DFT results

Q: What does DFT (PBEsol) give for a (112̄0)-cut slab of manganese zinc carbide Mn₂ZnC (thickness: approx. 8 Å, indexing: ordered cell, substitution: Cu for outermost Mn)?
A: The electron work function is 4.56 eV.